Computed values

- aminated m-HfO$_2$(001) carrying 3.8 μ2-NH$_2$ and 3.8 μ2-OH per nm², band of the bend of OH bonded to two Hf and Mo (the higher in wavenumber of 2 such; one mode per cell) at the reacting site after the step N-H* + MoO2Cl2 → N-MoO2Cl* + HCl, cell area 1.1 nm²: rev-vdW-DF2 (remark: such values missed their lab check in r2SCAN+rVV10; the product may have lower forms) vibrational frequency in the harmonic approximation 930 cm^-1
- bare Co(0001) substrate, ordered monolayer of the carboxylic acid C12H24O3 (R-COOH → RCOO* + ½ H2, R = 11-hydroxyundecyl), 4.76 molecules per square nanometre, with 1 in the computational cell: BEEF-vdW on rev-vdW-DF2 geometries (remark: not checked against measurements) ΔE$_{rxn}$ per molecule (vs uncoated surface + gas, negative if favourable) -1.53 eV, bare-surface work function Φ$_0$ 5.14 eV
- GeSe (amorphous), reaction Ge-Se + H2 → Ge-H + H-Se of one molecule with one Ge-Se bond, at one 2.53 Å bond picked for a low transition state, with the attacked Ge bonded to 2 Se and 1 Ge, and the leaving Se to 2 Ge at an angle of 99° to the bond, in the product: r2SCAN+rVV10 (remark: a learned potential made the glass) partial charge of the attacked germanium from Bader analysis 0.56 e, net atomic charge of the leaving Se from Bader analysis -0.25 e, net Bader charge on the reacting molecule's attacking H -0.37 e, Bader effective charge of the H atom that undergoes transfer -0.02 e
- the reaction BHOC(CH3)(CHC(CH3)(O))* → acac* + BH* on Pt(111), acac: acetylacetonate: harmonic transition-state theory on r2SCAN+rVV10//rev-vdW-DF2 (remark: the same calculation in rev-vdW-DF2 missed its lab check on barriers) log10(k$_1$/s⁻¹), forward step, T = 200 °C 2.1, log10(k$_1$/s⁻¹), forward step, T = 300 °C 4.0, log10(k$_1$/s⁻¹), forward step, T = 400 °C 5.3, log10 of the reverse rate constant in s⁻¹ at 300 °C, per site at unit coverages 7.4
- borosilicate glass with four B to 15 Si (modelled as Si30B8O72), one CO2 molecule, at one cell's lowest site, centred 2.8 Å from the nearest atom of the undisturbed glass, closest contact C to O 2.84 Å: r2SCAN+rVV10 (remark: not checked against measurements; the glass is a bond-switching model) incorporation energy relative to the isolated gas species (negative if bound) -0.56 eV, ZPE correction to E$_{sol}$ 0.03 eV
- clean Ge(100)-p(2×2) buckled-dimer surface after addition of 6.3 HCl per nm², recoil ejection of Cl from the surface, Cl recoil perpendicular to and away from the surface, outermost site, 1 Cl–Ge surface bond, cell area 1.28 nm², 0 K: HSE06 on r2SCAN geometries (remark: the same calculation in r2SCAN missed its lab check on differences between elements' cohesive energies) ΔE for removal of neutral Cl to infinity (all atoms frozen) 3.78 eV
- amorphous oxide of Ga and Zn in the atomic ratio 1:1, O atom (bonded to 2 Ga and 1 Zn; 2.89 Å from the defect) at an O vacancy holding two H (charge +2; as one H on metal and a hydroxyl; the missing O was bonded to 2 Ga and 1 Zn; nearest metals Zn at 1.7 Å, Ga at 1.8 Å, Ga at 3.0 Å, Ga at 3.1 Å and Ga at 3.6 Å): HSE06 on r2SCAN geometries (remark: such values missed their lab check; a learned potential made the glass; includes a lasting rearrangement of the glass) nuclear quadrupole coupling constant C_Q of ¹⁷O 5.86 MHz
- amorphous SiO$_2$ surface with 4.1 OH nm⁻², etch step (*O)3Si(OH) + HF(g) + NH3(g) → (*O)2SiF(OH) + *OH + NH3(g) (HF breaking the Si-O back bond, with NH3 as the proton's relay), Si site with initial Si–O bond lengths of 1.59, 1.61, 1.64 and 1.65 Å, cell area 1.45 nm²: rev-vdW-DF2//r2SCAN+rVV10 (remark: r2SCAN+rVV10 missed its lab check on barriers; one patch of a glass that a learned potential made; one site of one small amorphous model; the surface is metastable, as it has a lower form) activation barrier relative to the adsorbed state 0.90 eV, energy of the TS referenced to the separated reactants -0.91 eV, transition-state energy relative to the adsorbed products 1.20 eV, overall activation energy with desorption included, taken as the largest climb from any state to a later one 0.90 eV